First-principles data

AlAgMg2Se4 in I-42m, +2.4% biaxial strain in the (001) plane by DFT-PBEsol (remark: without LO-TO splitting) → highest-frequency Γ mode without LO–TO splitting 346 cm-1
CuAgCdSnSTe3 in P1 by HSE12s → mean atomic volume 29.7 Å³/atom